DFT results

| Formula | System | Functional | Remark | Nitrogen 1s core-electron binding energy shift (ΔCEBE) from N bonded to 3 H in gaseous NH3 [eV] | N 1s initial-state shift vs. N bound to 3 H in NH3(g) [eV] | Screening contribution to the N 1s binding energy shift with respect to N bound to 3 H atoms in gaseous NH3 [eV] |
|---|---|---|---|---|---|---|
| hydroxylated α-cristobalite SiO2(101) (single silanols, 4.9 OH/nm²) | N atom (in H4NSi; bonded to 2 H and Si; accepting an H bond from O) of the adsorbed product of the step O-SiH2(NEt2)* + NH3 → O-SiH2(NH2)* + HNEt2 (earlier: SiH2(NEt2)2 binds at O-H and loses NEt2 as HNEt2), adsorbed at an areal density of 0.61/nm² | r²SCAN ΔSCF on r²SCAN+rVV10 geometries | not checked against measurements; the product may have lower forms | -0.63 | 1.09 | -1.72 |